DFT results

hexagonal Cs₃Cl₂Br (P6̄m2) (uniaxially strained by +1.6% along [0001]) was studied in DFT-PBEsol (remark: doubtful), where its hole effective mass m_h* harmonically averaged over directions equals 3.755 m_0. rhombohedral Sb₂Te₃ (R3̄m) (+2.4% shear, axes [112̄0] and [11̄00]) was studied in PET-OMat-S+D3(BJ) (machine-learned potential), where its E(ε) − E(0) equals 1.236 meV per atom and its stress in shear equals 0.510 GPa. Within PET-MAD-S 1.6 (machine-learned potential), monoclinic HfSn₂TiS₈ (C2/m) ((001) in-plane biaxial strain of +3.6%) is found to have an E(ε) − E(0) of 18.59 meV per atom and an average in-plane stress (tensile positive) of 3.435 GPa. Within DFT-r2SCAN, LaScO2Se (Cmcm) (+1.2% uniaxial strain along [100]) is found to have a V/N of 18 Å3/atom.